Calculated properties

* SrMg6Zn4 (P-6m2), neutral native Mg interstitial (Mg_i), 33 atoms/cell: r2SCAN meta-GGA density of states within about 0.4 eV of the Fermi level 0.344 states/eV per atom
* IrNi5CuAu (Immm): r2SCAN meta-GGA (remark: doubtful) density of states within about 0.4 eV of the Fermi level 1.005 states/eV per atom, spin polarisation near the Fermi level -49.27 %, largest spin moment on one atom 0.756 μB
* CdHg3SeTe3 (R3m), As substituting for Se, 1 in 4: r2SCAN meta-GGA (remark: doubtful) substitution energy 1.17 eV
* Al4GaB7P12 (P3m1), distant pair: B3PW91 (remark: doubtful: it includes the strain energy of another functional's geometry) interaction energy of the pair (negative for attraction) -0.646 eV
* SrBi2O6 (P63/mcm), neutral O vacancy defect (v_O), 36 atoms/cell: r2SCAN+D3(BJ)-ATM computed widest gap near the Fermi level 0.537 eV, computed gap between filled and empty levels 0.537 eV [experiment: undoped SrBi2O6 (P-31m): optical gap = 2.0 eV (diffuse reflectance)]
* Zr2Sn3S5Se5 (P3m1), I atom occupying a Se lattice site (I_Se) (site 5 of 5), 1 out of 15: optB88-vdW (remark: doubtful: it includes the strain energy of another functional's geometry) substitution energy -0.05 eV
* Ta2NbV2N5 (P3m1), Mo atom occupying a vanadium lattice site (Mo_V) (site 1 of 2), 1 out of 8: MACE-MPA-0 (machine-learned potential) substitution energy 0.99 eV
* TaMn3Ni12 (P4/mmm): r2SCAN meta-GGA (remark: doubtful: it includes the strain energy of another functional's geometry) formation energy -0.23 eV per atom
* LaH2I (P-3m1), sheet, 1 layer: PBEsol+D3 cleavage energy 0.36 J/m²
* Sc4AgCu2Ga (R-3m): HSE12s density of states within about 0.4 eV of the Fermi level 0.573 states/eV per atom
* (0 0 1)-oriented CsBr3 surface (Pnma), thickness t = 14.3 Å: r2SCAN meta-GGA computed band gap 2.53 eV
* (0 1 0)-oriented Y6SbTe3S2 surface (C2/m), thickness t = 12.3 Å: r2SCAN meta-GGA density of states within about 0.2 eV of the Fermi level 0.505 states/eV per atom
* YZrAs (I4/mmm), (100) surface, 6.1 Å film: HSE06 hybrid DFT (remark: doubtful: it includes the strain energy of another functional's geometry) surface energy 1.46 J/m²
* Sc6As2SeS (Pm): HISS computed band gap 0.00 eV
* RuIrCu3Al5 (Cm): HSE06 hybrid DFT volume 14.2 Å³ per atom
* La2Ir2Pt2P3 (I-4m2), neutral La vacancy defect (v_La), 36 atoms/cell: HSE06 hybrid DFT density of states within about 0.4 eV of the Fermi level 0.210 states/eV per atom
* Mg2Pt6B (P4/mmm), neutral Mg vacancy, 36-atom cell, from the pure elements: r2SCAN+rVV10 formation energy 3.68 eV
* La2PtPd5 (Pbam), neutral antisite La on the Pd sublattice (La_Pd) (site 3 of 3), 32 atoms/cell: r2SCAN meta-GGA density of states within about 0.4 eV of the Fermi level 0.235 states/eV per atom
* (1 0 0)-oriented TiNb4 surface (C2/m), thickness t = 13.4 Å: SG4 surface energy 2.71 J/m²
* 2H-SiC (P63mc), Br atom occupying a C lattice site (Br_C), 1 out of 36: DFT-LDA (remark: doubtful: it includes the strain energy of another functional's geometry) substitution energy 7.17 eV
* CoAlCl6, neutral Co vacancy in a sheet, 32-atom cell: DFT (PBEsol) computed widest gap near the Fermi level 0.963 eV, computed gap between filled and empty levels 0.000 eV
* Au2ZnAl2 (Pmmn): DFT (PBEsol) density of states within about 0.2 eV of the Fermi level 0.233 states/eV per atom, shear modulus (Hill average) 34.65 GPa, Young's modulus (Hill average) 94.83 GPa, Poisson's ratio (Hill average) 0.368, longitudinal speed of sound in a polycrystal 4.076 km/s, transverse speed of sound in a polycrystal 1.861 km/s
* AgSn2Bi (P21/m), Sb substituting for Sn, 1 in 12: HSE06 hybrid DFT density of states within about 0.4 eV of the Fermi level 0.391 states/eV per atom
* MgLaAg (P31m): SG4 density of states within about 0.4 eV of the Fermi level 0.952 states/eV per atom
* SrSi2-type BaSi2, neutral native Ba interstitial (Ba_i), supercell of 24 atoms, under silicon-rich conditions: DFT-LDA (remark: doubtful: it includes the strain energy of another functional's geometry) formation energy 3.60 eV
* ordered PtSe1.6Te0.4 (P-3m1), neutral antisite Se on the Pt sublattice (Se_Pt) (site 1 of 3), 45 atoms/cell: HSE06+D3(BJ) density of states within about 0.4 eV of the Fermi level 0.193 states/eV per atom
* BaAl4Se7 (Pc), neutral Al vacancy (site 1 of 4), 24-atom cell, from the pure elements: HSE06 hybrid DFT formation energy 4.05 eV
* MgCdTe2 (Fdd2): PET-OMat-S+D3(BJ) (machine-learned potential) volume 33.8 Å³ per atom
* ZrIr2Cu (P4/mmm): r2SCAN meta-GGA formation energy -0.59 eV per atom
* Li2HfBr6 (P-31m), neutral Br vacancy defect (v_Br), 27 atoms/cell: optB88-vdW net spin moment of the cell 1 μB, largest spin moment on one atom 0.304 μB
* (0 1 0)-oriented CuNi3Sn2Sb surface (Cm), thickness t = 6.0 Å: r2SCAN meta-GGA surface energy 1.31 J/m²
* Zn6S3Se2Te (P3m1), neutral Zn vacancy defect (v_Zn) (site 6 of 6), 36-site supercell, all Δμ = 0 relative to the elemental phases: HSE06 hybrid DFT (remark: doubtful: it includes the strain energy of another functional's geometry) formation energy 4.49 eV